Calculations on rubidium hexafluorotantalate (R-3m) with r2SCAN (remark: doubtful) yield a conduction-band effective mass of 6.63 mₑ.

With PBEsol0, we obtain for CCl3F (Pnma) a theoretical bandgap energy of 7.22 eV.

Calculations on RbAgSiCl6 (P312) with HSE06+BSE yield a lowest direct exciton binding energy of 1.371 eV, a R at 589 nm of 8.169 % and a refractive index at 589 nm of 1.800.

Calculations on InGa4AlSb6 (Pmm2) with HSE06 yield a theoretical bandgap energy of 0.85 eV.

Calculations on Mg2ZnAl (Amm2) with SOGGA yield an electronic DOS in a window of about ±0.2 eV centered on the Fermi energy of 0.385 states/eV per atom, an average v_F of 9.148 10⁵ m/s, a G_Hill of 26.63 GPa, a modulus of elasticity (Hill average) of 69.06 GPa, a relative energy vs. the P63/mmc polymorph of -65.28 meV atom⁻¹ and a VRH Poisson's ratio of 0.296.

With HSE06, we obtain for ScCu2GeP (I4mm) (keeping the YCu2GeP lattice) an electronic DOS in a window of about ±0.2 eV centered on the Fermi energy of 0.425 states/eV per atom.

Calculations on Sn2HfF8 (C2/m) with HSE06 yield a theoretical bandgap energy of 5.06 eV.

Calculations on Ta2CN (I4_1/amd) with PBEsol yield an enthalpy of formation of -0.89 eV/atom.

Calculations on ScGaGe (Cmcm) with PET-OMat-S (machine-learned potential) yield a V/N of 18.6 Å³ per atom.

Calculations on Al4P3Bi (I-42m) with DD-RSH-CAM yield a theoretical bandgap energy of 1.35 eV.

Calculations on Ta2CrFeRu2 (C2/m) (+1.5% [100] uniaxial strain) with MS-B86bl (remark: doubtful) yield an electronic DOS in a window of about ±0.2 eV centered on the Fermi energy of 1.016 states/eV per atom, a spin polarisation of the electronic states near the Fermi level of -12.91 % and a largest local magnetic moment (spin contribution) of 2.151 μB.

With PBEsol, we obtain for CoPt2Ni5 (I4/mmm) an enthalpy of formation of -0.01 eV/atom.